| Crystal | System | Functional | Remark | Result |
|---|---|---|---|---|
| SiO2 on Si(110) | Si atom (bonded to 3 Si at 2.34 to 2.38 Å and 1 Sb at 2.62 Å; bonded to the added Sb; 1.0 Å into the Si from the interface) at a Si dangling bond (backed by two O and one Si) with Sb in place of the Si (charge 0; 1.7 Å into the amorphous SiO2 from the interface) in a stack | PBEsol ΔSCF on HSE06 geometries | atoms' shifts narrowly missed their lab check; one small model of the interface; the frozen core made Si's shifts 12% too large in test molecules | Si 2p core-level shift relative to the same atom in the defect-free structure -0.01 eV; Si 2p binding-energy shift excluding final-state screening, vs. the same atom with no defect 0.12 eV; final-state component of the Si 2p CLS vs. the same atom in the defect-free cell -0.13 eV |
| interface model of orthorhombic HfO2(100) on a-SiO2 | Si atom (bonded to 4 O at 1.60 to 1.65 Å; 3.1 Å from the defect's centre; 1.7 Å into the amorphous SiO2 from the interface) at interstitial H (charge -1; 1.1 Å into the orthorhombic HfO2 from the interface) in a stack | r2SCAN ΔSCF on HSE06 geometries | atoms' shifts narrowly missed their lab check; one small model of the interface; the frozen core made Si's shifts 12% too large in test molecules | Si 2p core-level shift relative to the same atom in the defect-free structure -0.33 eV |
| nitrided SiO2 on the (0001) and (000-1) faces of 4H-SiC | Si atom (bonded to 1 H at 1.47 Å, 3 O at 1.71 to 1.75 Å and 1 N at 1.89 Å; bonded to the added H; 2.4 Å into the amorphous SiO2 from the interface at the Si face (0001) of 4H-SiC) at interstitial H (charge -1; 2.1 Å into the amorphous SiO2 from the interface at the Si face (0001) of 4H-SiC) in a stack | HSE06 ΔSCF | atoms' shifts narrowly missed their lab check; one small model of the interface; the frozen core made Si's shifts 12% too large in test molecules | Si 2p core-level shift relative to the same atom in the defect-free structure -1.98 eV |